First-principles data

formula	space group	functional	D(E) averaged from about 0.2 eV below to about 0.2 eV above E_F [states/eV per atom]
Mo2IrPt5	Amm2, no. 38	SOGGA	0.839